r²SCAN predicts that CoTi3Te (space group P2_1/m) has a product of resistivity and electron mean free path along the least favourable axis of 46.6 ×10⁻¹⁶ Ω m² and a transport spin polarization Pt of -24 %.

r²SCAN gives InPtNi2 (space group I4/mmm) a product of resistivity and electron mean free path along the least favourable axis of 13.9 ×10⁻¹⁶ Ω m².